Compound, Symmetry, Case, Theory, Remark, Result
Ni3C, R-3c, +1% biaxial strain in the (10-10) plane, HSEsol, -, calculated VBM–CBM gap 0.0 eV
BaTiNb2O8, #164, +3% uniaxial strain along [11-20], r2SCAN, without LO-TO splitting, highest optical phonon frequency at Γ 949 1/cm
MoW3O12, Pm, -, PET-MAD-S 1.6 (machine-learned potential), -, frequency of the lowest Γ-point optical mode (negative values denote imaginary frequencies) -84.25 1/cm
Ti3Ga5, #47, -, AM05, doubtful: it includes the strain energy of another functional's geometry, ΔHf -0.5 eV atom⁻¹